DFT results

- K$_2$SbB$_3$O$_8$ in P2$_1$/c, evaluated at temperature T = 600 K: r²SCAN intragrain lattice thermal conductivity along a for a grain size of 100 nm 1.1 W/(m·K), intragrain lattice thermal conductivity along b for a grain size of 100 nm 0.85 W/(m·K), c-axis κ$_{ph}$ within one 100 nm crystallite 0.75 W/(m·K)
- CuAlSeS in I212121, at 300 K: r²SCAN intragrain lattice thermal conductivity along a for a grain size of 100 nm 2.4 W/(m·K), intragrain lattice thermal conductivity along b for a grain size of 100 nm 2.3 W/(m·K), c-axis κ$_{ph}$ within one 100 nm crystallite 2.3 W/(m·K)
- wurtzite beryllium telluride in P6$_3$mc, evaluated at temperature T = 600 K: r²SCAN intragrain lattice thermal conductivity along a for a grain size of 100 nm 16 W/(m·K), intragrain lattice thermal conductivity along b for a grain size of 100 nm 16 W/(m·K), c-axis κ$_{ph}$ within one 100 nm crystallite 15 W/(m·K)
- Cu$_2$ScO$_4$ in C2/c, evaluated at temperature T = 300 K: r²SCAN intragrain lattice thermal conductivity along a for a grain size of 100 nm 9.1 W/(m·K), intragrain lattice thermal conductivity along b for a grain size of 100 nm 7.7 W/(m·K), c-axis κ$_{ph}$ within one 100 nm crystallite 9.3 W/(m·K)
- CoAsS in Pmn21, at 600 K: r²SCAN intragrain lattice thermal conductivity along a for a grain size of 100 nm 13 W/(m·K), intragrain lattice thermal conductivity along b for a grain size of 100 nm 9.7 W/(m·K), c-axis κ$_{ph}$ within one 100 nm crystallite 12 W/(m·K)
- Ba7Sn(BO3)6 in R-3, at 600 K: r²SCAN intragrain lattice thermal conductivity along a for a grain size of 100 nm 0.75 W/(m·K), intragrain lattice thermal conductivity along b for a grain size of 100 nm 0.75 W/(m·K), c-axis κ$_{ph}$ within one 100 nm crystallite 0.86 W/(m·K)
- GaGeMoO$_6$ in P4$_2$nm, evaluated at temperature T = 600 K: r2SCAN+U intragrain lattice thermal conductivity along a for a grain size of 100 nm 6.0 W/(m·K), intragrain lattice thermal conductivity along b for a grain size of 100 nm 6.0 W/(m·K), c-axis κ$_{ph}$ within one 100 nm crystallite 6.5 W/(m·K)
- Rb2CuTaS4 in Fddd, at 300 K: r2SCAN+rVV10 intragrain lattice thermal conductivity along a for a grain size of 100 nm 1.5 W/(m·K), intragrain lattice thermal conductivity along b for a grain size of 100 nm 0.53 W/(m·K), c-axis κ$_{ph}$ within one 100 nm crystallite 0.36 W/(m·K)
- Ga2TeS2 in Cc, at 300 K: r2SCAN+rVV10 intragrain lattice thermal conductivity along a for a grain size of 100 nm 2.3 W/(m·K), intragrain lattice thermal conductivity along b for a grain size of 100 nm 1.9 W/(m·K), c-axis κ$_{ph}$ within one 100 nm crystallite 3.1 W/(m·K)
- Mn$_5$O$_9$F in P1, evaluated at temperature T = 600 K: r2SCAN+U+rVV10 intragrain lattice thermal conductivity along a for a grain size of 100 nm 3.0 W/(m·K), intragrain lattice thermal conductivity along b for a grain size of 100 nm 17 W/(m·K), c-axis κ$_{ph}$ within one 100 nm crystallite 16 W/(m·K)
- ScNbNi2Sn2 in R3m, at 600 K: r²SCAN intragrain lattice thermal conductivity along a for a grain size of 100 nm 4.3 W/(m·K), intragrain lattice thermal conductivity along b for a grain size of 100 nm 4.3 W/(m·K), c-axis κ$_{ph}$ within one 100 nm crystallite 3.6 W/(m·K)
- AlAsTe in Pca2$_1$, evaluated at temperature T = 600 K: r²SCAN intragrain lattice thermal conductivity along a for a grain size of 100 nm 2.2 W/(m·K), intragrain lattice thermal conductivity along b for a grain size of 100 nm 1.7 W/(m·K), c-axis κ$_{ph}$ within one 100 nm crystallite 2.3 W/(m·K)
- GeAs$_2$O$_7$ in P$\bar{1}$, evaluated at temperature T = 300 K: r²SCAN intragrain lattice thermal conductivity along a for a grain size of 100 nm 6.6 W/(m·K), intragrain lattice thermal conductivity along b for a grain size of 100 nm 4.3 W/(m·K), c-axis κ$_{ph}$ within one 100 nm crystallite 3.8 W/(m·K)
- AgGe$_2$As$_3$ in Cc, evaluated at temperature T = 300 K: r²SCAN (remark: metallic, and in good metals electrons carry most of the heat; the lattice part leaves out scattering by electrons, so may be too high) intragrain lattice thermal conductivity along a for a grain size of 100 nm 2.2 W/(m·K), intragrain lattice thermal conductivity along b for a grain size of 100 nm 1.8 W/(m·K), c-axis κ$_{ph}$ within one 100 nm crystallite 2.2 W/(m·K)
- Li$_4$Ca$_3$Si$_2$N$_6$ in C2/m, evaluated at temperature T = 600 K: r²SCAN intragrain lattice thermal conductivity along a for a grain size of 100 nm 2.4 W/(m·K), intragrain lattice thermal conductivity along b for a grain size of 100 nm 2.1 W/(m·K), c-axis κ$_{ph}$ within one 100 nm crystallite 2.3 W/(m·K)
- ZrTeSe$_4$ in P2/m, evaluated at temperature T = 300 K: r2SCAN+rVV10 intragrain lattice thermal conductivity along a for a grain size of 100 nm 0.61 W/(m·K), intragrain lattice thermal conductivity along b for a grain size of 100 nm 3.1 W/(m·K), c-axis κ$_{ph}$ within one 100 nm crystallite 2.6 W/(m·K)